Calculated properties

formula  space group  case  theory  minimum optical phonon frequency ω_min at the Γ point (imaginary modes negative) [1/cm]
potassium fluoride (KF)  Fm-3m  (001) in-plane biaxial strain of +2.4%  DFT (r2SCAN)  161.0